formula	symmetry	theory	remark	highest-frequency Γ mode without LO–TO splitting [cm⁻¹]
Al4CuNi2	Amm2	PET-OMat-S (machine-learned potential)	without LO-TO splitting	335
Bi2VTi4	I4/mcm	DFT-PBEsol	without LO-TO splitting	374
Pd2NiAu3Sn6	C2/m	MACE-MPA-0 (machine-learned potential)	without LO-TO splitting	196
W6Ta5Ti	Immm	EAM (force field)	without LO-TO splitting	257